First-principles data

[optB88-vdW//r2SCAN+rVV10] bare W(110), reaction Hf(OiPr)4 → Hf(OiPr)3* + OiPr* (Hf(OiPr)4 = tetraisopropoxohafnium) at a full inhibitor layer of acetylacetone (enol) (bound by Hacac → C5H7O2* + ½ H2; 2.7 per nm²), less one molecule per cell,, 1.48 nm² cell (remark: not checked against measurements; a higher saddle may lie on the way; from a constrained structure, not a true saddle): transition-state energy referenced to the reactants at infinite separation = -1.23 eV, Ea from the adsorbed state = 0.20 eV, TS energy on the inhibited surface relative to that on the uninhibited surface, each at its best site = 1.83 eV
[r2SCAN+rVV10] a-HfO₂ with a surface OH coverage of 6.7 per nm², reaction [C3H7O]* + HfCp(NMe2)3 → NMe2* + [C3H7O]Hf(C5H5)(NMe2)2 (HfCp(NMe2)3 = (cyclopentadienyl)tris(dimethylamido)hafnium) at a full inhibitor layer of isopropanol (bound by iPrOH + OH* → C3H7O* + H2O; 5.0 per nm²), less one molecule per cell,, slab cell with a surface area of 1.19 nm² (remark: not checked against measurements; from a constrained structure, not a true saddle; one patch of a glass that a learned potential made): transition-state energy referenced to the reactants at infinite separation = 3.42 eV, Ea from the adsorbed state = 4.11 eV
[optB88-vdW//r2SCAN+rVV10] clean Ru(0001), reaction Ru(C6H6)(chd) → C12H13Ru* + H* (by C-H scission; Ru(C6H6)(chd) = (benzene)(1,3-cyclohexadiene)ruthenium) at a full inhibitor layer of acetic acid (bound by AcOH → C2H3O2* + ½ H2; 7.6 per nm²), slab cell with a surface area of 1.57 nm² (remark: not checked against measurements; from a constrained structure, not a true saddle; the inhibitors move aside, over an unknown barrier): transition-state energy referenced to the reactants at infinite separation = 6.16 eV, Ea from the adsorbed state = 6.68 eV, TS energy on the inhibited surface relative to that on the uninhibited surface, each at its best site = 8.61 eV
[HSE06-D3(BJ)//r2SCAN+rVV10] amorphous SiO2 with 4.1 OH per nm², reaction [C2H3O2]* + Ti(NMe2)4 → NMe2* + [C2H3O2]Ti(NMe2)3 (Ti(NMe2)4 = tetrakis(dimethylamido)titanium) at a full inhibitor layer of acetic acid (bound by AcOH + OH* → C2H3O2* + H2O; 3.4 per nm²), less one molecule per cell,, 1.45 nm² cell (remark: not checked against measurements; an unconfirmed saddle; one patch of a glass that a learned potential made; the slab has a lower form): transition-state energy referenced to the reactants at infinite separation = 0.01 eV, Ea from the adsorbed state = 0.86 eV
[r2SCAN+rVV10] bare Cu(111), reaction [C4H9S]* + Hf(NMe2)4 → NMe2* + [C4H9S]Hf(NMe2)3 (Hf(NMe2)4 = tetrakis(dimethylamido)hafnium) at a full inhibitor layer of butanethiol (bound by BuSH → C4H9S* + ½ H2; 6.1 per nm²), 1.48 nm² cell (remark: not checked against measurements; a surface atom is drawn up, over an unknown barrier; an inhibitor lifts off the surface, over an unknown barrier; includes a rearrangement of the surface; the top may be a constrained point on the way into the layer): transition-state energy referenced to the reactants at infinite separation = 2.97 eV
[HSE06-D3(BJ)//r2SCAN+rVV10] a-Ta₂O₅ with a surface OH coverage of 4.7 per nm², reaction O-H* + Hf(NMe2)4 → O-Hf(NMe2)3* + HNMe2 (Hf(NMe2)4 = tetrakis(dimethylamido)hafnium) at a full inhibitor layer of (dimethylamino)trimethylsilane (bound by SiMe3(NMe2) + H* → SiC3H9* + C2H7N; 3.9 per nm²), slab cell with a surface area of 1.27 nm² (remark: not checked against measurements; from a constrained structure, not a true saddle; one patch of a glass that a learned potential made; the slab has a lower form): transition-state energy referenced to the reactants at infinite separation = 4.72 eV, Ea from the adsorbed state = 5.49 eV
[optB88-vdW//r2SCAN+rVV10] clean Pt(111), reaction [C5H6O2]H* + Hf(NMe2)4 → [C5H6O2]Hf(NMe2)3* + HNMe2 (Hf(NMe2)4 = tetrakis(dimethylamido)hafnium) at a full inhibitor layer of acetylacetone (enol) (bound by Hacac → C5H7O2* + ½ H2; 2.4 per nm²), slab cell with a surface area of 1.67 nm² (remark: not checked against measurements): transition-state energy referenced to the reactants at infinite separation = -0.93 eV, Ea from the adsorbed state = 0.10 eV, reaction energy before product desorption, relative to the separated reactants = -2.41 eV, ΔE, separated reactants → separated products = -1.64 eV
[PBE0-D3(BJ) on r2SCAN+rVV10 geometries] amorphous GeS2, reaction Ge-S + HF → Ge-F + H-S of one molecule with one Ge-S bond, at one 2.27 Å bond picked as typical, with the attacked Ge bonded to 4 S, and the leaving S to 2 Ge at an angle of 82° to the bond (remark: barely checked against measurements; a learned potential made the glass; probably about 0.2 eV too low, to judge by coupled cluster on molecules): transition-state energy relative to the gas-phase molecule and pristine glass = 1.10 eV, barrier height from the molecule's lowest-energy configuration adjacent to the bond = 1.34 eV
[HSE06-D3(BJ)//r2SCAN+rVV10] amorphous Al2O3 with 7.2 OH per nm², reaction O-H* + MoCl5 → O-MoCl4* + HCl at a full inhibitor layer of CF3COOH (bound by CF3COOH + OH* → C2O2F3* + H2O; 3.6 per nm²), 1.11 nm² cell (remark: not checked against measurements; one patch of a glass that a learned potential made; the slab has a lower form): transition-state energy referenced to the reactants at infinite separation = 1.36 eV, Ea from the adsorbed state = 2.12 eV, TS energy on the inhibited surface relative to that on the uninhibited surface, each at its best site = 2.81 eV, reaction energy before product desorption, relative to the separated reactants = 0.27 eV, ΔE, separated reactants → separated products = 0.31 eV
[PBE0-D3(BJ) on r2SCAN+rVV10 geometries] amorphous SiOₓ with x = 1.75 (modelled as Si40O70), reaction Si-O + NH3 → Si-NH2 + H-O of one molecule with one Si-O bond, mean over 3 typical bonds (remark: barely checked against measurements; the glass is a bond-switching model; probably about 0.2 eV too low, to judge by coupled cluster on molecules; at some sites the attacked bond doesn't fully break): transition-state energy relative to the gas-phase molecule and pristine glass = 1.89 eV
[PBE0-D3(BJ) on r2SCAN+rVV10 geometries] amorphous SiOₓ with x = 1.5 (modelled as Si44O66), reaction Si-O + HF → Si-F + H-O of one molecule with one Si-O bond, at one 1.63 Å bond picked as typical, with the attacked Si bonded to 3 O and 1 Si, and the leaving O to 2 Si at an angle of 146° to the bond (remark: barely checked against measurements; the glass is a bond-switching model; probably about 0.2 eV too low, to judge by coupled cluster on molecules): transition-state energy relative to the gas-phase molecule and pristine glass = 1.19 eV, barrier height from the molecule's lowest-energy configuration adjacent to the bond = 1.52 eV
[optB88-vdW//r2SCAN+rVV10] OH/NH-covered β-Si₃N₄(0001), with 6.0 OH nm⁻² and 6.0 NH nm⁻², reaction Mo(C6H6)2 → Mo(C6H6)* + C6H6, slab cell with a surface area of 1.50 nm² (remark: r2SCAN+rVV10 missed its lab check on barriers; a lower path may exist; a structure isn't fully relaxed; from a constrained structure, not a true saddle; the slab has a lower form): transition-state energy referenced to the reactants at infinite separation = 1.97 eV
[r2SCAN+rVV10] bare Mo(110), reaction Ru(EtCp)2 → C14H17Ru* + H* (by C-H scission; Ru(EtCp)2 = bis(ethylcyclopentadienyl)ruthenium) at a full inhibitor layer of 3-hexyne (bound by hexyne → C6H9* + ½ H2; 3.3 per nm²), 1.54 nm² cell (remark: not checked against measurements; an unconfirmed saddle; the inhibitors move aside, over an unknown barrier): transition-state energy referenced to the reactants at infinite separation = 1.31 eV, Ea from the adsorbed state = 2.12 eV, TS energy on the inhibited surface relative to that on the uninhibited surface, each at its best site = 4.40 eV
[r2SCAN+rVV10] bare TiN(100) surface, reaction Mo(PhEt)2 → C16H19Mo* + H* (by C-H scission, on the surface's metal atoms; Mo(PhEt)2 = bis(ethylbenzene)molybdenum) at a full inhibitor layer of butanethiol (bound by BuSH → C4H9S* + ½ H2; 5.6 per nm²), slab cell with a surface area of 1.78 nm² (remark: not checked against measurements; a structure isn't fully relaxed; from a constrained structure, not a true saddle; the inhibitors move aside, over an unknown barrier; the reference layer relaxed to a lower form): transition-state energy referenced to the reactants at infinite separation = 4.01 eV, TS energy on the inhibited surface relative to that on the uninhibited surface, each at its best site = 4.07 eV
[HSE06-D3(BJ)//r2SCAN+rVV10] hydrogen-terminated silicon (111) with one Si-H bond per top-layer atom, etch step (*Si)3Si• + BCl3(g) → (*Si)3SiCl + BCl2(g) (the dangling bond taking Cl from BCl3), 1.15 nm² slab model (remark: this method missed its lab check on barriers; semilocal DFT tends to lower or remove radicals' barriers): ΔE‡ measured from the separated reactants = 0.65 eV, ΔE‡_rev (adsorbed products → TS) = 0.13 eV
[PBE0-D3(BJ) on r2SCAN+rVV10 geometries] a-SiCN:H with 21 at.% H (modeled as Si₄₆N₃₂C₂₆H₂₈), reaction Si-H + NH3 → Si-NH2 + H2 of one molecule with one Si-H bond, one typical bond, r(Si–H) = 1.47 Å, CN(attacked Si) = 1 H + 2 N + 1 C, CN(leaving H) = 1 Si (remark: barely checked against measurements; the glass is a bond-switching model; other bonds change too; this glass's gap and easiest reactions may be those of defects; probably about 0.2 eV too low, to judge by coupled cluster on molecules; the highest of 2 saddles): transition-state energy relative to the gas-phase molecule and pristine glass = 1.94 eV, barrier height from the molecule's lowest-energy configuration adjacent to the bond = 1.74 eV
[r2SCAN+rVV10] non-crystalline Hf₂Si₂O₅N₂, reaction Hf-N + H2O → Hf-OH + H-N of one molecule with one Hf-N bond, mean value for 3 representative bonds (remark: barely checked against measurements; a learned potential made the glass; probably about 0.2 eV too low, to judge by coupled cluster on molecules; the search is unsure in glasses with a metal; many such bonds gave no path; at some sites the attacked bond doesn't fully break; at some sites a higher saddle may lie on the way): transition-state energy relative to the gas-phase molecule and pristine glass = 0.68 eV